Computed values

- LuOF (space group P4/nmm): r²SCAN ρ 8.92 g/cm^3, decomposition energy (negative if stable) 113 meV atom⁻¹, cohesive energy (E_coh) 6.72 eV/atom
- orthorhombic V2O5 (space group Fdd2, orthorhombic): r²SCAN ρ 2.37 g/cm^3, decomposition energy (negative if stable) 49 meV atom⁻¹, cohesive energy (E_coh) 5.79 eV/atom; vs lab value: V2O5 (orthorhombic, Pmmn): density 3.352 g/cm³ (298 K), cohesive energy 3802 kJ/mol (atomization energy at 0 K)
- tetragonal BaGdCuO2(BO3) (space group P4bm, tetragonal): r²SCAN ρ 6.70 g/cm^3, decomposition energy (negative if stable) -6 meV atom⁻¹, cohesive energy (E_coh) 6.09 eV/atom
- monoclinic V3BrCl5 (space group Cm, monoclinic): r²SCAN ρ 3.57 g/cm^3, decomposition energy (negative if stable) 63 meV atom⁻¹, cohesive energy (E_coh) 4.01 eV/atom
- orthorhombic SrLuScO4 (space group Cmc2_1, orthorhombic): r²SCAN ρ 6.62 g/cm^3, decomposition energy (negative if stable) 39 meV atom⁻¹, cohesive energy (E_coh) 6.68 eV/atom
- orthorhombic KCu4Te4 (space group Pmma, orthorhombic): r²SCAN ρ 5.27 g/cm^3, decomposition energy (negative if stable) 12 meV atom⁻¹, cohesive energy (E_coh) 3.14 eV/atom, Fermi-level density of states 0.45 per eV per atom
- monoclinic SrLaTaO5 (space group C2/m, monoclinic): r2SCAN+rVV10 ρ 7.50 g/cm^3, cohesive energy (E_coh) 7.10 eV/atom
- monoclinic CoVO(PO4) (space group C2/c, monoclinic): r2SCAN+rVV10 ρ 4.22 g/cm^3, decomposition energy (negative if stable) -5 meV atom⁻¹, cohesive energy (E_coh) 5.72 eV/atom
- cubic ScFeRu2 (space group Fm-3m, cubic): r²SCAN ρ 8.64 g/cm^3, cohesive energy (E_coh) 5.52 eV/atom, Fermi-level density of states 0.618 per eV per atom
- MnI2·2H2O (space group C2/m): r2SCAN+rVV10 ρ 3.69 g/cm^3, decomposition energy (negative if stable) -7 meV atom⁻¹, cohesive energy (E_coh) 3.37 eV/atom
- orthorhombic BaMgH4 (space group Cmcm, orthorhombic): r²SCAN ρ 3.40 g/cm^3, decomposition energy (negative if stable) 5 meV atom⁻¹, cohesive energy (E_coh) 2.69 eV/atom
- zavaritskite (BiOF): GGA-PBEsol ρ 9.42 g/cm^3; vs lab value: density 9.1 g/cm³ (E0_1 type)